1. L21 SnHfNi2, r2SCAN lattice parameters and atomic positions: HSE06 + Boltzmann transport with a constant mean free path (remark: not checked against measurements) orbital magnetoresistance with the field perpendicular to the current (three-axis average, field × mean free path = 100 T nm) 0.71 %, orbital magnetoresistance with the field perpendicular to the current (three-axis average, field × mean free path = 1000 T nm) 44 %, longitudinal orbital MR (three-axis average, field × mean free path = 100 T nm) 0.15 %, longitudinal orbital MR (three-axis average, field × mean free path = 1000 T nm) 2.1 %
2. aqueous [Fe(H2NSO3)(H2O)5]²⁺, octahedral, sextet, ligand bound by 1 sulfuryl O; ligand, in any protonation state: sulfamate: ωB97M-V/SMD//B3LYP-D4 with no outer waters Wiberg bond order from Fe to the ligand's sulfuryl O 0.35, minimum iron–water Wiberg bond index 0.24, largest Fe–O(water) Wiberg bond index 0.26
3. N at the coincidence-site-lattice interface Ru(0001)/β-Si3N4(0001), solute coverage 1 atom per 1.58 nm², 25:3 coincidence cell, 30° rotation, Si3N4 strained 2.6% and 2.6%: RPBE (remark: the same calculation in r2SCAN missed its lab check; an idealized interface, with no sites tried inside the Si3N4) Rice-Wang ΔW_sep per solute, solute retained on the cleaved Ru surface (< 0 embrittling) -0.84 eV
4. ditantalum carbide [P-3m1], Ru on the Ta site (Ru_Ta), rich conditions defined by equilibrium with the elemental solids or by vacancy formation energies falling to zero, other intermetallic or compound phases disregarded: RPBE on r2SCAN geometries (remark: not checked against measurements) solution energy of Ru under Ta-rich conditions, relative to bulk Ru 1.62 eV, solution energy of Ru under C-rich conditions, relative to bulk Ru 0.63 eV
5. pristine Mo(110), HfCl4 adsorbed on a full inhibitor layer of 3-hexyne (bound by hexyne → C6H9* + ½ H2; 3.3 per nm²), supercell area 1.54 nm², p_gas = 10 Pa: transition-state theory on r2SCAN+rVV10 (remark: not checked against measurements; with estimated vibrations) log10 θ_mol,eq (fractional, non-reactive) at 250 °C -8.4
6. pristine Ru(0001), tricarbonyl(trimethylenemethane)ruthenium adsorbed on a full inhibitor layer of pyridine (bound by pyridine → pyridine*; 2.5 per nm²), lateral cell area: 1.57 nm²: optB88-vdW//r2SCAN+rVV10 (remark: not checked against measurements) ΔE_ads for the molecularly adsorbed state (negative = stable) -0.74 eV
7. clean AlN(10-10), C atom (bonded to 3 H and Ga; one of 2 alike) of intact adsorbed GaMe3, areal coverage of 1.08 per square nanometer: PBEsol ΔSCF on r2SCAN+rVV10 geometries (remark: not checked against measurements; partly dissociated, with a bond stretched by over 18%; at best metastable, as a reacted form is lower) C 1s CLS (ref.: C bonded to 3 H and Ga in GaMe3 gas) -1.18 eV
8. an extra Rh atom in amorphous SiO2, charge -1, Fermi level at mid-gap, mean over cells' lowest sites: r2SCAN+rVV10 on r2SCAN geometries (remark: not checked against measurements; a learned potential made the glass) incorporation energy with respect to bulk Rh 5.15 eV, insertion energy relative to an isolated Rh atom -0.64 eV
9. SiH2I2 on an a-Si3N4 slab with 4.3 NH2 and 4.3 NH per nm², coverage 0.86 × 10¹⁴ cm⁻², molecular state: RPBE-D3//r2SCAN+rVV10 (remark: not checked against measurements; partly dissociated, with a bond stretched by over 18%; one small patch, and a learned potential made the glass; the surface is metastable, as it has a lower form) binding energy to the surface (negative if bound) -0.96 eV
10. m-zirconium(IV) oxide, Ge on the Zr site (Ge_Zr), net spin moment: 0 μB for charge 0, 1 μB for charge -1: DD-r2SCAN (remark: one charge is never the lowest (negative U); the host also self-traps holes; such values missed their lab check) luminescence band width at 0 K for capture of a hole by the defect with charge -1 0.49 eV
11. In3S4 [Fd-3m], r2SCAN lattice parameters and atomic positions: LAK product of bulk resistivity and electron mean free path, ρ₀λ, for constant mean free path 23.8 ×10⁻¹⁶ Ω m²
12. the gas-phase ion-pair formation e⁻ + HfCl4(SMe2) → HfCl3(SMe2)⁺ + Cl⁻ + e⁻: r2SCAN-D4//ωB97X-D3(BJ) (remark: not checked against measurements) thermochemical threshold E_th(0 K) 7.27 eV
13. gaseous tris(dimethylamino)(methyl)silane (SiMe(NMe2)3), C atom (bonded to 3 H and N; one of 6 alike), isolated gas-phase molecule: PBEsol ΔSCF on r2SCAN+rVV10 geometries C 1s binding energy (referenced to the vacuum level, calibrated to one measured line) 291.03 eV, shift in C 1s core ionisation energy relative to carbon attached to 4 H in CH4 gas 0.19 eV
14. OH- and H-passivated Si(100)-2×1 with one of each per dimer, lined up on opposite sides of the dimer row, reaction O-H* + AlMe3 → O-AlMe2* + CH4 (first ligand exchange), periodic cell with a 1.18 nm² cross section: rev-vdW-DF2//r2SCAN+rVV10 (remark: r2SCAN+rVV10 missed its lab check on barriers) activation energy from the adsorbed state 0.63 eV, E(TS) − E(separated reactants) -0.58 eV, transition-state energy relative to the adsorbed products 1.89 eV
15. iridium [Fm-3m], pure shear stress on the (001) plane in the [110] direction: DFT-PBEsol (remark: not checked against measurements; in r2SCAN an instability sets in before the peak) shear strain (engineering) at peak stress 17.5 %
16. C54 TiSi2 96° (1 1 -3)/(-1 2 0) asymmetric GB, cell setting with a < b < c: DFT-r2SCAN (remark: a lower structure may exist) excess volume divided by interface area, δV 0.30 Å, d_min(Si-Si) 2.32 Å, closest Si-Ti approach 2.44 Å, d_min(Ti-Ti) 2.83 Å
17. N-for-O substitution in amorphous In-Zn oxide with 1 In to every 3 Zn, at an O site with original bond lengths of 1.93, 2.02 and 2.03 Å (Zn–O) and 2.11 Å (In–O): HISS (remark: a learned potential made the glass; not checked against measurements, and a related check on crystals missed; a single hole may be bound too weakly; one site in one model) effective Hubbard correlation energy U of the defect 0.12 eV
18. scission of surface-bound CH3CO into surface-bound CH3 and CO on Rh(111): optB88-vdW//rev-vdW-DF2 (remark: the same calculation in rev-vdW-DF2 missed its lab check) reaction barrier measured from the adsorbed reactant 1.17 eV
19. the first transition state in the aqueous cleavage of the Ge-H bond of GeH(SiH3)(OH)-H (a cluster model of SiGe) by HF2⁻, 3 further explicit waters, etchant at 1 mol/L, associative path; at this point: Ge-F forms and 2 H transfers: B3LYP-D4/C-PCM Ge-H bond distance (bond to the leaving group) 1.535 Å, abs(ν_imag) 332 cm^-1, germanium–fluorine separation along the forming bond 2.640 Å, ∠(incoming group···central atom–leaving group) 75 degrees
20. HI on Si-terminated NbSi2(10-12): rev-vdW-DF2 (remark: this method missed its lab check) ΔE_ads (negative for stable adsorption) -0.38 eV
21. zinc blende Si0.5Ge0.5, complex of B on the Ge site and a missing Si atom (B_Ge–V_Si), an ordered alloy, charge -1, spin 1, about C3v symmetry, nucleus: Ge with 3 Si at 2.42 Å, with the most spin, mean of 3 alike: PBEsol on HSE06 geometries (remark: the ground state is unsure; the isotropic part lacks core polarization) a_iso(⁷³Ge) -87.2 MHz, ⁷³Ge dipolar hyperfine constant T (A∥ = a_iso + 2T) -4.93 MHz
22. second intermediate in the aqueous cleavage of the Si-O bond of Si(OSiH3)2Cl-OSiH3 (a cluster model of SiO2) by HF with H3O⁺, 3 further explicit waters, etchant at 1 mol/L, its parts already together, associative path; at this point: adduct: ωB97M-V/SMD//B3LYP-D4 Si-O WBO (bond to leaving group) 0.43, intrinsic atomic orbital partial charge on the central silicon atom 1.82 e, q_IAO(leaving O) -0.84 e, Wiberg bond index of the newly formed Si–F bond 0.62
23. amorphous InGaZnO_x (In/Ga/Zn molar ratio 2/1/1), Ga atom (bonded to 5 O; 2.33 Å from the defect) at an O vacancy (charge +2; the missing O was bonded to 2 Ga and 1 Zn; nearest metals Zn at 2.0 Å, Ga at 2.2 Å, Ga at 2.3 Å, Ga at 2.5 Å and Ga at 3.3 Å): DFT-r2SCAN (remark: not checked against measurements; a learned potential made the glass; without the cell's charged background, about 0.2 eV higher per unit of positive charge; with the core hole its sign may differ) initial-state Ga 1s core-level shift (CLS) from the mean Ga binding energy in the defect-free film 0.10 eV, initial-state Ga 1s core-level binding energy shift relative to the same atom in the defect-free structure 0.55 eV
24. the reaction H2O* + Cl* → HCl* + OH* on Si-terminated tetragonal WSi2(112): rev-vdW-DF2 (remark: this method missed its lab check; a lower minimum lies just before the saddle; the top lies below the separated reactants or products) E_act vs. separately adsorbed reactants 0.28 eV